Computed values

NiV2Te6 [C2/m, #12] by r²SCAN+rVV10 => bulk modulus K 34 GPa